Calculated properties

At the r2SCAN+rVV10 + spin-orbit coupling level, N on S's site in free-standing monolayer PdS2 (pentagonal) (remark: such values missed their lab check) shows a donor level (+/0) above Ev of -0.15 eV, a donor level (+/0) below Ec of 1.56 eV, an absolute (+1/0) transition level (vacuum level = 0) of -5.90 eV, an acceptor level (0/-) above Ev of 1.60 eV, an acceptor level (0/-) below Ec of -0.19 eV and an absolute (0/-1) transition level (vacuum level = 0) of -4.14 eV.
At the r2SCAN meta-GGA level, the (N_{O} + Mg_{Si}) complex in alpha-quartz O2Si (P3221, #154) (charge +1, C1 symmetry) shows a nitrogen–oxygen bond distance in the defect center of 1.259 angstrom and a net μ_spin of 2 μ_B.